Relaxed structures from a DFT study of the Si adatom on Si-terminated C11b WSi2(112)

They can include metastable forms and reference structures, such as a clean host or a free molecule. Learned potentials proposed many of the starting structures, and made any amorphous part.

The clean face (10 Si and 4 W atoms), relaxed in r2SCAN with the first 6 atoms held:
14
Lattice="4.5145 0 0 0 4.5416 0 0 0 24" pbc="T T F"
Si 3.346 2.271 6.5
Si 2.202 0 7.166
W 1.088 2.271 7.814
Si 4.489 0 8.463
Si 3.344 2.271 9.129
W 2.23 0 9.777
Si 1.098 2.274 10.431
Si 4.478 4.541 11.099
W 3.354 2.27 11.744
Si 2.207 0.008 12.345
Si 1.127 2.254 13.22
W 4.445 0.003 13.654
Si 3.392 2.221 14.339
Si 2.119 4.239 14.807

A slab (50 Si and 20 W atoms), relaxed in r2SCAN with the first 30 atoms held:
70
Lattice="4.5145 -9.0832 0 9.029 4.5416 0 0 0 24" pbc="T T F"
Si 7.861 -6.812 6.5
Si 3.346 -2.271 6.5
Si 7.861 -2.271 6.5
Si 12.375 -2.271 6.5
Si 7.861 2.271 6.5
Si 6.716 -4.542 7.166
Si 11.231 -4.542 7.166
Si 2.202 0 7.166
Si 6.716 0 7.166
Si 11.231 0 7.166
W 5.602 -6.812 7.814
W 5.602 -2.271 7.814
W 10.117 -2.271 7.814
W 5.602 2.271 7.814
W 10.117 2.271 7.814
Si 4.489 -4.542 8.463
Si 9.003 -4.542 8.463
Si 13.518 -4.542 8.463
Si 4.489 0 8.463
Si 9.003 0 8.463
Si 7.859 -6.812 9.129
Si 3.344 -2.271 9.129
Si 7.859 -2.271 9.129
Si 12.373 -2.271 9.129
Si 7.859 2.271 9.129
W 6.745 -4.542 9.777
W 11.259 -4.542 9.777
W 2.23 0 9.777
W 6.745 0 9.777
W 11.259 0 9.777
Si 5.612 -6.809 10.429
Si 5.612 -2.268 10.429
Si 10.127 -2.268 10.429
Si 5.612 2.274 10.429
Si 10.127 2.274 10.429
Si 4.478 -4.543 11.098
Si 8.992 -4.543 11.098
Si 13.507 -4.543 11.098
Si 4.478 -0.001 11.098
Si 8.992 -0.001 11.098
W 7.868 -6.814 11.745
W 3.354 -2.273 11.745
W 7.868 -2.273 11.745
W 12.383 -2.273 11.745
W 7.868 2.269 11.745
Si 6.722 -4.534 12.345
Si 11.237 -4.534 12.345
Si 2.208 0.008 12.345
Si 6.722 0.008 12.345
Si 11.237 0.008 12.345
Si 5.643 -6.832 13.217
Si 5.643 -2.29 13.217
Si 10.157 -2.29 13.217
Si 5.643 2.251 13.217
Si 10.157 2.251 13.217
W 4.445 -4.54 13.654
W 8.959 -4.54 13.654
W 13.474 -4.54 13.654
W 4.445 0.001 13.654
W 8.959 0.001 13.654
Si 7.911 -6.864 14.342
Si 3.397 -2.323 14.342
Si 7.911 -2.323 14.342
Si 12.426 -2.323 14.342
Si 7.911 2.219 14.342
Si 6.63 -4.861 14.804
Si 11.144 -4.861 14.804
Si 2.115 -0.319 14.804
Si 6.63 -0.319 14.804
Si 11.144 -0.319 14.804

A slab (51 Si and 20 W atoms), relaxed in r2SCAN with the first 30 atoms held:
71
Lattice="4.5145 -9.0832 0 9.029 4.5416 0 0 0 24" pbc="T T F"
Si 7.861 -6.812 6.5
Si 3.346 -2.271 6.5
Si 7.861 -2.271 6.5
Si 12.375 -2.271 6.5
Si 7.861 2.271 6.5
Si 6.716 -4.542 7.166
Si 11.231 -4.542 7.166
Si 2.202 0 7.166
Si 6.716 0 7.166
Si 11.231 0 7.166
W 5.602 -6.812 7.814
W 5.602 -2.271 7.814
W 10.117 -2.271 7.814
W 5.602 2.271 7.814
W 10.117 2.271 7.814
Si 4.489 -4.542 8.463
Si 9.003 -4.542 8.463
Si 13.518 -4.542 8.463
Si 4.489 0 8.463
Si 9.003 0 8.463
Si 7.859 -6.812 9.129
Si 3.344 -2.271 9.129
Si 7.859 -2.271 9.129
Si 12.373 -2.271 9.129
Si 7.859 2.271 9.129
W 6.745 -4.542 9.777
W 11.259 -4.542 9.777
W 2.23 0 9.777
W 6.745 0 9.777
W 11.259 0 9.777
Si 5.612 -6.81 10.401
Si 5.61 -2.269 10.42
Si 10.125 -2.272 10.417
Si 5.613 2.27 10.423
Si 10.129 2.276 10.424
Si 13.507 -4.551 11.096
Si 4.481 -4.529 11.088
Si 8.993 -4.545 11.095
Si 4.479 0.001 11.1
Si 8.992 0.001 11.098
W 7.865 -6.817 11.75
W 3.35 -2.262 11.736
W 7.866 2.268 11.749
W 7.867 -2.265 11.76
W 12.387 -2.28 11.781
Si 6.718 -0.005 12.347
Si 11.246 0.019 12.341
Si 6.733 -4.551 12.364
Si 11.242 -4.537 12.356
Si 2.212 0.003 12.356
Si 5.635 -6.829 13.068
Si 5.635 -2.26 13.194
Si 10.142 -2.293 13.166
Si 10.164 2.25 13.2
Si 5.647 2.267 13.204
W 13.472 -4.564 13.646
W 4.46 -4.544 13.607
W 8.977 -4.546 13.647
W 4.44 0.003 13.664
W 8.958 0.004 13.657
Si 3.412 -2.353 14.344
Si 7.922 -2.227 14.346
Si 7.907 2.259 14.343
Si 7.879 -6.797 14.352
Si 3.459 -6.842 14.47
Si 11.149 -4.741 14.835
Si 2.115 -0.407 14.827
Si 11.15 -0.325 14.788
Si 6.63 0.137 14.828
Si 6.674 -4.198 14.873
Si 5.637 -6.28 15.562

A slab (51 Si and 20 W atoms), relaxed in r2SCAN with the first 30 atoms held:
71
Lattice="4.5145 -9.0832 0 9.029 4.5416 0 0 0 24" pbc="T T F"
Si 7.861 -6.812 6.5
Si 3.346 -2.271 6.5
Si 7.861 -2.271 6.5
Si 12.375 -2.271 6.5
Si 7.861 2.271 6.5
Si 6.716 -4.542 7.166
Si 11.231 -4.542 7.166
Si 2.202 0 7.166
Si 6.716 0 7.166
Si 11.231 0 7.166
W 5.602 -6.812 7.814
W 5.602 -2.271 7.814
W 10.117 -2.271 7.814
W 5.602 2.271 7.814
W 10.117 2.271 7.814
Si 4.489 -4.542 8.463
Si 9.003 -4.542 8.463
Si 13.518 -4.542 8.463
Si 4.489 0 8.463
Si 9.003 0 8.463
Si 7.859 -6.812 9.129
Si 3.344 -2.271 9.129
Si 7.859 -2.271 9.129
Si 12.373 -2.271 9.129
Si 7.859 2.271 9.129
W 6.745 -4.542 9.777
W 11.259 -4.542 9.777
W 2.23 0 9.777
W 6.745 0 9.777
W 11.259 0 9.777
Si 5.61 -6.811 10.428
Si 5.614 -2.265 10.428
Si 10.133 -2.268 10.433
Si 5.61 2.269 10.424
Si 10.127 2.272 10.42
Si 4.465 -4.53 11.072
Si 8.996 -4.544 11.101
Si 13.507 -4.544 11.094
Si 4.474 -0.003 11.1
Si 9 -0.003 11.101
W 3.349 -2.267 11.739
W 7.876 -2.275 11.739
W 7.864 2.265 11.731
W 7.866 -6.816 11.751
W 12.383 -2.264 11.798
Si 6.722 -4.517 12.322
Si 11.236 -4.537 12.347
Si 2.21 0.006 12.343
Si 6.72 0 12.336
Si 11.242 -0.012 12.401
Si 10.138 2.261 13.141
Si 5.626 -6.837 13.182
Si 5.646 -2.291 13.221
Si 10.141 -2.266 13.241
Si 5.651 2.248 13.205
W 4.457 -4.527 13.642
W 8.957 0.011 13.642
W 8.98 4.503 13.642
W 8.967 -4.549 13.656
W 4.439 -0.005 13.663
Si 7.925 -6.868 14.346
Si 3.373 -2.291 14.319
Si 7.916 -2.315 14.335
Si 7.913 2.212 14.331
Si 12.413 -2.411 14.423
Si 6.624 -4.915 14.753
Si 11.162 -4.86 14.804
Si 6.666 -0.255 14.794
Si 2.129 -0.162 14.819
Si 11.133 0.221 14.942
Si 3.714 -5.475 16.161

A slab (51 Si and 20 W atoms), relaxed in r2SCAN with the first 30 atoms held:
71
Lattice="4.5145 -9.0832 0 9.029 4.5416 0 0 0 24" pbc="T T F"
Si 7.861 -6.812 6.5
Si 3.346 -2.271 6.5
Si 7.861 -2.271 6.5
Si 12.375 -2.271 6.5
Si 7.861 2.271 6.5
Si 6.716 -4.542 7.166
Si 11.231 -4.542 7.166
Si 2.202 0 7.166
Si 6.716 0 7.166
Si 11.231 0 7.166
W 5.602 -6.812 7.814
W 5.602 -2.271 7.814
W 10.117 -2.271 7.814
W 5.602 2.271 7.814
W 10.117 2.271 7.814
Si 4.489 -4.542 8.463
Si 9.003 -4.542 8.463
Si 13.518 -4.542 8.463
Si 4.489 0 8.463
Si 9.003 0 8.463
Si 7.859 -6.812 9.129
Si 3.344 -2.271 9.129
Si 7.859 -2.271 9.129
Si 12.373 -2.271 9.129
Si 7.859 2.271 9.129
W 6.745 -4.542 9.777
W 11.259 -4.542 9.777
W 2.23 0 9.777
W 6.745 0 9.777
W 11.259 0 9.777
Si 5.62 -6.816 10.436
Si 5.614 -2.273 10.431
Si 10.126 -2.273 10.421
Si 5.608 2.27 10.426
Si 10.127 2.271 10.424
Si 4.479 -4.54 11.098
Si 8.994 -4.539 11.094
Si 13.512 -4.539 11.11
Si 4.464 -0.011 11.07
Si 8.996 0 11.098
W 3.349 -2.279 11.741
W 7.869 -2.264 11.733
W 12.388 -2.263 11.743
W 7.863 2.271 11.747
W 7.869 -6.823 11.795
Si 6.722 -4.548 12.341
Si 11.238 -4.545 12.342
Si 6.72 -0.022 12.323
Si 11.241 0.002 12.342
Si 2.212 0.007 12.408
Si 5.635 -6.815 13.24
Si 10.169 -2.257 13.202
Si 5.64 -2.243 13.216
Si 5.623 2.303 13.186
Si 10.14 2.266 13.153
W 8.976 -4.507 13.634
W 4.456 -0.016 13.634
W 4.447 -4.535 13.655
W 13.467 -4.547 13.651
W 8.973 0.008 13.658
Si 3.404 -6.793 14.336
Si 3.37 -2.277 14.325
Si 7.907 -2.207 14.328
Si 7.895 -6.671 14.425
Si 7.94 2.333 14.353
Si 11.163 -4.317 14.8
Si 6.656 -4.226 14.798
Si 11.176 -0.043 14.814
Si 6.609 0.408 14.751
Si 2.117 -0.273 14.947
Si 3.726 0.916 16.148

A slab (51 Si and 20 W atoms), relaxed in r2SCAN with the first 30 atoms held:
71
Lattice="4.5145 -9.0832 0 9.029 4.5416 0 0 0 24" pbc="T T F"
Si 7.861 -6.812 6.5
Si 3.346 -2.271 6.5
Si 7.861 -2.271 6.5
Si 12.375 -2.271 6.5
Si 7.861 2.271 6.5
Si 6.716 -4.542 7.166
Si 11.231 -4.542 7.166
Si 2.202 0 7.166
Si 6.716 0 7.166
Si 11.231 0 7.166
W 5.602 -6.812 7.814
W 5.602 -2.271 7.814
W 10.117 -2.271 7.814
W 5.602 2.271 7.814
W 10.117 2.271 7.814
Si 4.489 -4.542 8.463
Si 9.003 -4.542 8.463
Si 13.518 -4.542 8.463
Si 4.489 0 8.463
Si 9.003 0 8.463
Si 7.859 -6.812 9.129
Si 3.344 -2.271 9.129
Si 7.859 -2.271 9.129
Si 12.373 -2.271 9.129
Si 7.859 2.271 9.129
W 6.745 -4.542 9.777
W 11.259 -4.542 9.777
W 2.23 0 9.777
W 6.745 0 9.777
W 11.259 0 9.777
Si 5.612 -6.815 10.4
Si 5.612 -2.271 10.423
Si 10.124 -2.274 10.415
Si 5.612 2.265 10.423
Si 10.128 2.272 10.422
Si 13.507 -4.555 11.091
Si 4.478 -4.532 11.094
Si 8.993 -4.544 11.1
Si 4.478 0.001 11.095
Si 8.996 0.001 11.1
W 7.862 -6.812 11.748
W 7.874 -2.267 11.746
W 7.863 2.261 11.738
W 3.349 -2.272 11.756
W 12.385 -2.267 11.783
Si 11.239 -4.559 12.346
Si 6.724 -0.007 12.35
Si 6.726 -4.544 12.356
Si 2.215 0.009 12.363
Si 11.242 -0.001 12.355
Si 5.631 -6.799 13.06
Si 10.137 -2.273 13.17
Si 5.653 -2.245 13.209
Si 5.65 2.283 13.214
Si 10.151 2.272 13.195
W 4.446 -4.525 13.642
W 13.482 -4.544 13.615
W 4.451 0.002 13.645
W 8.954 -4.554 13.659
W 8.974 0.002 13.662
Si 7.885 -6.825 14.347
Si 3.401 -2.297 14.342
Si 7.921 -2.205 14.341
Si 7.912 2.323 14.343
Si 3.42 -6.808 14.457
Si 11.141 -4.337 14.809
Si 6.636 -4.156 14.834
Si 11.175 0.004 14.839
Si 6.622 0.312 14.823
Si 2.155 -0.301 14.88
Si 5.622 -7.28 15.552

A slab (80 Si and 32 W atoms), relaxed in r2SCAN with the first 48 atoms held:
112
Lattice="9.029 -9.0832 0 9.029 9.0832 0 0 0 24" pbc="T T F"
Si 7.861 -6.812 6.5
Si 3.346 -2.271 6.5
Si 7.861 -2.271 6.5
Si 12.375 -2.271 6.5
Si 3.346 2.271 6.5
Si 7.861 2.271 6.5
Si 12.375 2.271 6.5
Si 7.861 6.812 6.5
Si 6.716 -4.542 7.166
Si 11.231 -4.542 7.166
Si 2.202 0 7.166
Si 6.716 0 7.166
Si 11.231 0 7.166
Si 15.745 0 7.166
Si 6.716 4.542 7.166
Si 11.231 4.542 7.166
W 10.117 -6.812 7.814
W 5.602 -2.271 7.814
W 10.117 -2.271 7.814
W 14.631 -2.271 7.814
W 5.602 2.271 7.814
W 10.117 2.271 7.814
W 14.631 2.271 7.814
W 10.117 6.812 7.814
Si 9.003 -4.542 8.463
Si 13.518 -4.542 8.463
Si 4.489 0 8.463
Si 9.003 0 8.463
Si 13.518 0 8.463
Si 18.032 0 8.463
Si 9.003 4.542 8.463
Si 13.518 4.542 8.463
Si 7.859 -6.812 9.129
Si 3.344 -2.271 9.129
Si 7.859 -2.271 9.129
Si 12.373 -2.271 9.129
Si 3.344 2.271 9.129
Si 7.859 2.271 9.129
Si 12.373 2.271 9.129
Si 7.859 6.812 9.129
W 6.745 -4.542 9.777
W 11.259 -4.542 9.777
W 2.23 0 9.777
W 6.745 0 9.777
W 11.259 0 9.777
W 15.774 0 9.777
W 6.745 4.542 9.777
W 11.259 4.542 9.777
Si 10.127 -6.809 10.429
Si 5.612 -2.268 10.429
Si 10.127 -2.268 10.429
Si 14.641 -2.268 10.429
Si 5.612 2.274 10.429
Si 10.127 2.274 10.429
Si 14.641 2.274 10.429
Si 10.127 6.815 10.429
Si 8.992 -4.543 11.098
Si 13.507 -4.543 11.098
Si 4.478 -0.001 11.098
Si 8.992 -0.001 11.098
Si 13.507 -0.001 11.098
Si 18.021 -0.001 11.098
Si 8.992 4.54 11.098
Si 13.507 4.54 11.098
W 7.869 -6.814 11.746
W 3.354 -2.273 11.746
W 7.869 -2.273 11.746
W 12.383 -2.273 11.746
W 3.354 2.269 11.746
W 7.869 2.269 11.746
W 12.383 2.269 11.746
W 7.869 6.81 11.746
Si 6.723 -4.534 12.345
Si 11.237 -4.534 12.345
Si 2.208 0.008 12.345
Si 6.723 0.008 12.345
Si 11.237 0.008 12.345
Si 15.752 0.008 12.345
Si 6.723 4.55 12.345
Si 11.237 4.55 12.345
Si 10.157 -6.832 13.217
Si 5.643 -2.291 13.217
Si 10.157 -2.291 13.217
Si 14.672 -2.291 13.217
Si 5.643 2.251 13.217
Si 10.157 2.251 13.217
Si 14.672 2.251 13.217
Si 10.157 6.792 13.217
W 8.96 -4.54 13.654
W 13.474 -4.54 13.654
W 4.445 0.002 13.654
W 8.96 0.002 13.654
W 13.474 0.002 13.654
W 17.989 0.002 13.654
W 8.96 4.543 13.654
W 13.474 4.543 13.654
Si 7.912 -6.865 14.342
Si 3.397 -2.323 14.342
Si 7.912 -2.323 14.342
Si 12.426 -2.323 14.342
Si 3.397 2.219 14.342
Si 7.912 2.219 14.342
Si 12.426 2.219 14.342
Si 7.912 6.76 14.342
Si 6.63 -4.861 14.804
Si 11.145 -4.861 14.804
Si 2.116 -0.32 14.804
Si 6.63 -0.32 14.804
Si 11.145 -0.32 14.804
Si 15.659 -0.32 14.804
Si 6.63 4.222 14.804
Si 11.145 4.222 14.804

A slab (81 Si and 32 W atoms), relaxed in r2SCAN with the first 48 atoms held:
113
Lattice="9.029 -9.0832 0 9.029 9.0832 0 0 0 24" pbc="T T F"
Si 7.861 -6.812 6.5
Si 3.346 -2.271 6.5
Si 7.861 -2.271 6.5
Si 12.375 -2.271 6.5
Si 3.346 2.271 6.5
Si 7.861 2.271 6.5
Si 12.375 2.271 6.5
Si 7.861 6.812 6.5
Si 6.716 -4.542 7.166
Si 11.231 -4.542 7.166
Si 2.202 0 7.166
Si 6.716 0 7.166
Si 11.231 0 7.166
Si 15.745 0 7.166
Si 6.716 4.542 7.166
Si 11.231 4.542 7.166
W 10.117 -6.812 7.814
W 5.602 -2.271 7.814
W 10.117 -2.271 7.814
W 14.631 -2.271 7.814
W 5.602 2.271 7.814
W 10.117 2.271 7.814
W 14.631 2.271 7.814
W 10.117 6.812 7.814
Si 9.003 -4.542 8.463
Si 13.518 -4.542 8.463
Si 4.489 0 8.463
Si 9.003 0 8.463
Si 13.518 0 8.463
Si 18.032 0 8.463
Si 9.003 4.542 8.463
Si 13.518 4.542 8.463
Si 7.859 -6.812 9.129
Si 3.344 -2.271 9.129
Si 7.859 -2.271 9.129
Si 12.373 -2.271 9.129
Si 3.344 2.271 9.129
Si 7.859 2.271 9.129
Si 12.373 2.271 9.129
Si 7.859 6.812 9.129
W 6.745 -4.542 9.777
W 11.259 -4.542 9.777
W 2.23 0 9.777
W 6.745 0 9.777
W 11.259 0 9.777
W 15.774 0 9.777
W 6.745 4.542 9.777
W 11.259 4.542 9.777
Si 10.125 -6.81 10.403
Si 5.612 -2.262 10.428
Si 10.127 -2.27 10.424
Si 14.642 -2.273 10.43
Si 5.613 2.273 10.428
Si 10.124 2.271 10.421
Si 14.642 2.271 10.418
Si 10.128 6.813 10.424
Si 8.994 -4.529 11.089
Si 13.506 -4.541 11.096
Si 4.477 0 11.106
Si 8.995 0.002 11.099
Si 13.508 -0.003 11.101
Si 18.023 -0.009 11.093
Si 8.992 4.538 11.096
Si 13.508 4.543 11.095
W 3.355 -2.276 11.748
W 7.863 -2.259 11.737
W 7.868 2.265 11.747
W 12.387 2.271 11.749
W 7.87 6.806 11.743
W 7.873 -6.821 11.78
W 12.38 -2.263 11.759
W 3.347 2.269 11.751
Si 6.731 -4.517 12.341
Si 11.239 -0.002 12.347
Si 11.237 4.541 12.341
Si 11.245 -4.55 12.364
Si 2.211 0.003 12.355
Si 6.718 0.009 12.351
Si 15.759 0.005 12.355
Si 6.721 4.547 12.35
Si 10.148 -6.827 13.068
Si 5.645 -2.278 13.219
Si 10.148 -2.265 13.197
Si 14.685 -2.292 13.219
Si 14.654 2.246 13.169
Si 5.645 2.254 13.225
Si 10.154 2.267 13.203
Si 10.16 6.79 13.201
W 8.972 -4.539 13.61
W 13.483 -4.539 13.642
W 17.993 -0.025 13.64
W 4.431 0.013 13.667
W 8.965 -0.007 13.656
W 13.48 0.012 13.662
W 8.964 4.539 13.655
W 13.473 4.537 13.653
Si 3.404 -2.33 14.341
Si 7.904 -2.329 14.343
Si 12.443 -2.223 14.347
Si 7.899 2.217 14.345
Si 12.406 2.268 14.337
Si 7.907 6.758 14.338
Si 3.365 2.293 14.353
Si 7.987 -6.856 14.474
Si 6.634 -4.895 14.778
Si 2.114 -0.366 14.823
Si 6.624 -0.297 14.821
Si 15.677 -0.311 14.825
Si 11.157 0.125 14.828
Si 6.623 4.238 14.823
Si 11.155 4.401 14.819
Si 11.189 -4.188 14.868
Si 10.155 -6.265 15.559

A slab (81 Si and 32 W atoms), relaxed in r2SCAN with the first 48 atoms held:
113
Lattice="9.029 -9.0832 0 9.029 9.0832 0 0 0 24" pbc="T T F"
Si 7.861 -6.812 6.5
Si 3.346 -2.271 6.5
Si 7.861 -2.271 6.5
Si 12.375 -2.271 6.5
Si 3.346 2.271 6.5
Si 7.861 2.271 6.5
Si 12.375 2.271 6.5
Si 7.861 6.812 6.5
Si 6.716 -4.542 7.166
Si 11.231 -4.542 7.166
Si 2.202 0 7.166
Si 6.716 0 7.166
Si 11.231 0 7.166
Si 15.745 0 7.166
Si 6.716 4.542 7.166
Si 11.231 4.542 7.166
W 10.117 -6.812 7.814
W 5.602 -2.271 7.814
W 10.117 -2.271 7.814
W 14.631 -2.271 7.814
W 5.602 2.271 7.814
W 10.117 2.271 7.814
W 14.631 2.271 7.814
W 10.117 6.812 7.814
Si 9.003 -4.542 8.463
Si 13.518 -4.542 8.463
Si 4.489 0 8.463
Si 9.003 0 8.463
Si 13.518 0 8.463
Si 18.032 0 8.463
Si 9.003 4.542 8.463
Si 13.518 4.542 8.463
Si 7.859 -6.812 9.129
Si 3.344 -2.271 9.129
Si 7.859 -2.271 9.129
Si 12.373 -2.271 9.129
Si 3.344 2.271 9.129
Si 7.859 2.271 9.129
Si 12.373 2.271 9.129
Si 7.859 6.812 9.129
W 6.745 -4.542 9.777
W 11.259 -4.542 9.777
W 2.23 0 9.777
W 6.745 0 9.777
W 11.259 0 9.777
W 15.774 0 9.777
W 6.745 4.542 9.777
W 11.259 4.542 9.777
Si 10.133 -6.808 10.434
Si 5.61 -2.27 10.423
Si 10.127 -2.27 10.423
Si 14.644 -2.264 10.431
Si 5.611 2.271 10.432
Si 10.126 2.272 10.427
Si 14.643 2.272 10.427
Si 10.126 6.812 10.427
Si 8.999 -4.545 11.104
Si 13.493 -4.528 11.072
Si 4.479 -0.006 11.097
Si 8.99 0 11.098
Si 13.507 0 11.098
Si 18.024 0 11.098
Si 8.994 4.538 11.101
Si 13.506 4.539 11.098
W 7.873 -6.819 11.738
W 3.351 -2.282 11.741
W 7.868 -2.275 11.737
W 12.378 -2.26 11.742
W 12.381 2.27 11.746
W 7.873 6.811 11.741
W 3.354 2.28 11.798
W 7.866 2.264 11.755
Si 6.723 -4.544 12.337
Si 2.206 0.009 12.345
Si 6.725 0.002 12.35
Si 11.239 0.003 12.34
Si 15.756 0.008 12.342
Si 11.237 4.543 12.345
Si 6.717 4.569 12.323
Si 11.241 -4.548 12.404
Si 10.146 -6.806 13.247
Si 5.649 -2.304 13.204
Si 10.135 -2.267 13.154
Si 14.67 -2.29 13.224
Si 5.62 2.232 13.191
Si 10.161 2.264 13.203
Si 14.683 2.253 13.229
Si 10.157 6.792 13.213
W 8.958 -4.531 13.644
W 13.484 -4.521 13.639
W 4.457 -0.038 13.638
W 17.995 -0.003 13.649
W 8.966 -0.01 13.663
W 13.473 0.003 13.653
W 8.964 4.539 13.659
W 13.476 4.531 13.656
Si 7.92 -6.855 14.335
Si 3.393 -2.329 14.332
Si 7.916 -2.331 14.339
Si 12.394 -2.265 14.323
Si 12.403 2.246 14.336
Si 7.908 6.763 14.34
Si 3.383 2.13 14.426
Si 7.932 2.196 14.354
Si 6.611 4.125 14.747
Si 6.664 -4.794 14.795
Si 6.623 -0.351 14.818
Si 2.13 -0.31 14.8
Si 15.676 -0.288 14.806
Si 11.174 -0.012 14.816
Si 11.156 4.338 14.818
Si 11.144 -4.287 14.942
Si 3.724 3.621 16.154

A slab (81 Si and 32 W atoms), relaxed in r2SCAN with the first 48 atoms held:
113
Lattice="9.029 -9.0832 0 9.029 9.0832 0 0 0 24" pbc="T T F"
Si 7.861 -6.812 6.5
Si 3.346 -2.271 6.5
Si 7.861 -2.271 6.5
Si 12.375 -2.271 6.5
Si 3.346 2.271 6.5
Si 7.861 2.271 6.5
Si 12.375 2.271 6.5
Si 7.861 6.812 6.5
Si 6.716 -4.542 7.166
Si 11.231 -4.542 7.166
Si 2.202 0 7.166
Si 6.716 0 7.166
Si 11.231 0 7.166
Si 15.745 0 7.166
Si 6.716 4.542 7.166
Si 11.231 4.542 7.166
W 10.117 -6.812 7.814
W 5.602 -2.271 7.814
W 10.117 -2.271 7.814
W 14.631 -2.271 7.814
W 5.602 2.271 7.814
W 10.117 2.271 7.814
W 14.631 2.271 7.814
W 10.117 6.812 7.814
Si 9.003 -4.542 8.463
Si 13.518 -4.542 8.463
Si 4.489 0 8.463
Si 9.003 0 8.463
Si 13.518 0 8.463
Si 18.032 0 8.463
Si 9.003 4.542 8.463
Si 13.518 4.542 8.463
Si 7.859 -6.812 9.129
Si 3.344 -2.271 9.129
Si 7.859 -2.271 9.129
Si 12.373 -2.271 9.129
Si 3.344 2.271 9.129
Si 7.859 2.271 9.129
Si 12.373 2.271 9.129
Si 7.859 6.812 9.129
W 6.745 -4.542 9.777
W 11.259 -4.542 9.777
W 2.23 0 9.777
W 6.745 0 9.777
W 11.259 0 9.777
W 15.774 0 9.777
W 6.745 4.542 9.777
W 11.259 4.542 9.777
Si 10.135 -6.816 10.437
Si 5.614 -2.27 10.432
Si 10.126 -2.27 10.428
Si 14.64 -2.271 10.424
Si 5.61 2.278 10.435
Si 10.127 2.272 10.425
Si 14.642 2.273 10.425
Si 10.128 6.814 10.422
Si 8.995 -4.542 11.1
Si 13.507 -4.54 11.1
Si 4.462 -0.009 11.08
Si 8.996 0.001 11.097
Si 13.506 0.001 11.097
Si 18.028 -0.001 11.101
Si 8.993 4.543 11.095
Si 13.509 4.543 11.098
W 7.871 -6.813 11.743
W 3.349 -2.28 11.746
W 7.87 -2.273 11.747
W 12.38 -2.261 11.741
W 7.87 2.273 11.741
W 12.383 2.272 11.748
W 7.869 6.807 11.729
W 3.35 2.263 11.799
Si 11.238 -4.552 12.348
Si 6.73 -4.532 12.347
Si 6.719 0.024 12.319
Si 11.239 0.002 12.342
Si 15.75 0.007 12.336
Si 6.724 4.549 12.343
Si 11.239 4.542 12.342
Si 2.213 -0.001 12.408
Si 10.138 -6.827 13.229
Si 5.632 -2.286 13.213
Si 10.161 -2.259 13.207
Si 14.684 -2.272 13.221
Si 5.642 2.269 13.228
Si 10.155 2.269 13.216
Si 14.676 2.257 13.209
Si 10.13 6.799 13.163
W 13.487 -4.504 13.641
W 17.977 -0.023 13.634
W 8.971 -4.545 13.655
W 4.464 -0.003 13.662
W 8.971 0.004 13.654
W 13.476 0.011 13.656
W 8.968 4.549 13.653
W 13.474 4.543 13.655
Si 7.923 -6.872 14.339
Si 3.379 -2.288 14.333
Si 7.91 -2.335 14.344
Si 12.412 -2.233 14.328
Si 7.886 2.239 14.336
Si 12.401 2.263 14.338
Si 7.896 6.77 14.325
Si 3.39 2.393 14.419
Si 6.661 -0.299 14.743
Si 6.638 -4.852 14.812
Si 11.171 -4.299 14.813
Si 15.694 -0.233 14.797
Si 11.173 0.037 14.824
Si 6.65 4.336 14.822
Si 11.167 4.39 14.816
Si 2.067 -0.325 14.945
Si 3.631 0.889 16.147
